| Compound | Space group | System | Method | Remark | Result |
|---|---|---|---|---|---|
| HfZrO4 | Pc | Al on Zr's site next to Y on Zr's site, polar orthorhombic phase, Hf and Zr in alternate (001) planes, charge -1, spin 1/2, about C1 symmetry, nucleus: O with 1 Al at 2.00 Å, 1 Zr at 2.06 Å and 1 Hf at 2.17 Å, 2.3 Å from the atom with the most spin | HSE06 | this charge is never the stable one | ¹⁷O hyperfine coupling (A_xx + A_yy + A_zz)/3 -48.0 MHz; anisotropic ¹⁷O hyperfine coupling constant b (A∥ = a + 2b) -37.7 MHz; oxygen-17 quadrupole coupling constant (QCC) -2.81 MHz; asymmetry parameter of the electric-field-gradient (EFG) tensor 0.43; net spin within the atom's Voronoi cell 0.226 electrons; s-orbital spin population in the atom's PAW sphere 0.007 electrons |
| monoclinic ZrO2 | P21/c | Tc on Zr's site, charge 0, spin 3/2, about C1 symmetry, nucleus: O with 1 Tc at 1.94 Å and 2 Zr at 2.07 to 2.18 Å, 1.94 Å from the atom with the most spin | HSE06 | - | ¹⁷O hyperfine coupling (A_xx + A_yy + A_zz)/3 -1.56 MHz; anisotropic ¹⁷O hyperfine coupling constant b (A∥ = a + 2b) 3.58 MHz; oxygen-17 quadrupole coupling constant (QCC) -3.21 MHz; asymmetry parameter of the electric-field-gradient (EFG) tensor 0.36; net spin within the atom's Voronoi cell 0.116 electrons; s-orbital spin population in the atom's PAW sphere 0.001 electrons |
| HfO2 | Pca21 | Al on Hf's site next to Ta on Hf's site, charge +1, spin 1/2, about C1 symmetry, nucleus: O with 3 Hf at 2.02 to 2.22 Å, 2.68 Å from the atom with the most spin | HSE06 | the electron may be partly the host's own | ¹⁷O hyperfine coupling (A_xx + A_yy + A_zz)/3 -10.8 MHz; anisotropic ¹⁷O hyperfine coupling constant b (A∥ = a + 2b) -9.17 MHz; oxygen-17 quadrupole coupling constant (QCC) 1.90 MHz; asymmetry parameter of the electric-field-gradient (EFG) tensor 0.44; net spin within the atom's Voronoi cell 0.051 electrons; s-orbital spin population in the atom's PAW sphere 0.002 electrons |
| wurtzite ZnO | - | defect pair of S replacing O and Cu replacing Zn, charge 0, spin 1/2, about Cs symmetry, nucleus: O with 4 Zn at 1.97 to 1.98 Å, 5.4 Å from the atom with the most spin | DD-PBE0 on HSE06 geometries | - | ¹⁷O hyperfine coupling (A_xx + A_yy + A_zz)/3 -4.13 MHz; anisotropic ¹⁷O hyperfine coupling constant b (A∥ = a + 2b) -1.23 MHz; net spin within the atom's Voronoi cell 0.007 electrons |
| β-Ga2O3 | C2/m | Br on O's site, charge +2, spin 1/2, on the O site with 3 Ga at a mean 1.91 Å, about C1 symmetry, nucleus: O with 3 Ga at 1.85 to 1.92 Å, 2.82 Å from the atom with the most spin | DD-PBE0 on HSE06 geometries | this charge is never the stable one | ¹⁷O hyperfine coupling (A_xx + A_yy + A_zz)/3 -6.56 MHz; anisotropic ¹⁷O hyperfine coupling constant b (A∥ = a + 2b) -4.99 MHz; oxygen-17 quadrupole coupling constant (QCC) 6.88 MHz; net spin within the atom's Voronoi cell 0.026 electrons |
| hafnon (HfSiO4) | - | defect pair of an O monovacancy and La replacing Hf, charge +2, spin 1/2, about C1 symmetry, nucleus: O with 1 Si at 1.64 Å and 2 Hf at 2.11 to 2.26 Å, 2.68 Å from the atom with the most spin | PBEsol on HSE06 geometries | the defect's images may have set the spin's place | ¹⁷O hyperfine coupling (A_xx + A_yy + A_zz)/3 -4.39 MHz; anisotropic ¹⁷O hyperfine coupling constant b (A∥ = a + 2b) -2.68 MHz; oxygen-17 quadrupole coupling constant (QCC) 3.06 MHz; net spin within the atom's Voronoi cell 0.015 electrons |
| orthorhombic Si2N2O | Cmc21, orthorhombic | Ni replacing Si, charge -1, spin 3/2, about C1 symmetry, nucleus: O with 2 Si at 1.62 to 1.63 Å, 4.33 Å from the atom with the most spin | r2SCAN on HSE06 geometries | in a test radical the isotropic part was over 25% off the all-electron value | ¹⁷O hyperfine coupling (A_xx + A_yy + A_zz)/3 -1.04 MHz; anisotropic ¹⁷O hyperfine coupling constant b (A∥ = a + 2b) -0.54 MHz |
| alpha-Al2O3 | R-3c | Si on Al's site next to Si on Al's site, charge +1, spin 1/2, about C1 symmetry, nucleus: O with 3 Al at 1.81 to 1.91 Å, 2.29 Å from the atom with the most spin | HSE06 | this charge is never the stable one | ¹⁷O hyperfine coupling (A_xx + A_yy + A_zz)/3 -104 MHz; anisotropic ¹⁷O hyperfine coupling constant b (A∥ = a + 2b) -13.1 MHz; oxygen-17 quadrupole coupling constant (QCC) 2.38 MHz; asymmetry parameter of the electric-field-gradient (EFG) tensor 0.77; net spin within the atom's Voronoi cell 0.093 electrons; s-orbital spin population in the atom's PAW sphere 0.011 electrons |
| A-type La2O3 | - | defect pair of an O monovacancy and F replacing O, charge -1, spin 1, on the O site with 6 La at a mean 2.73 Å and the O site with 4 La at a mean 2.39 Å, about Cs symmetry, nucleus: O with 4 La at 2.32 to 2.41 Å, 4.54 Å from the atom with the most spin, mean of 2 alike | PBEsol on HSE06 geometries | - | ¹⁷O hyperfine coupling (A_xx + A_yy + A_zz)/3 -0.08 MHz; anisotropic ¹⁷O hyperfine coupling constant b (A∥ = a + 2b) -1.49 MHz; oxygen-17 quadrupole coupling constant (QCC) 0.83 MHz; net spin within the atom's Voronoi cell 0.045 electrons |
| cubic Y2O3 | Ia-3 | Ca on Y's site next to interstitial H, charge -1, spin 1/2, on the Y site with 6 O at a mean 2.28 Å, about C1 symmetry, nucleus: O with 1 H at 2.09 Å, 3 Y at 2.24 to 2.32 Å and 1 Ca at 2.38 Å, 2.09 Å from the atom with the most spin | HSE06 | this charge is never the stable one | ¹⁷O hyperfine coupling (A_xx + A_yy + A_zz)/3 -48.5 MHz; anisotropic ¹⁷O hyperfine coupling constant b (A∥ = a + 2b) -33.2 MHz; oxygen-17 quadrupole coupling constant (QCC) -3.19 MHz; asymmetry parameter of the electric-field-gradient (EFG) tensor 0.19; net spin within the atom's Voronoi cell 0.203 electrons; s-orbital spin population in the atom's PAW sphere 0.007 electrons |
| MgO | Fm-3m | Ni on Mg's site, charge -1, spin 1/2, about D2h symmetry, nucleus: O with 5 Mg at 1.98 to 2.08 Å and 1 Ni at 2.26 Å, 2.26 Å from the atom with the most spin, mean of 2 alike | HSE06 | - | ¹⁷O hyperfine coupling (A_xx + A_yy + A_zz)/3 -3.85 MHz; anisotropic ¹⁷O hyperfine coupling constant b (A∥ = a + 2b) -1.85 MHz; oxygen-17 quadrupole coupling constant (QCC) -0.05 MHz; net spin within the atom's Voronoi cell 0.002 electrons; spin-up minus spin-down p occupation in the atom's PAW sphere 0.004 electrons |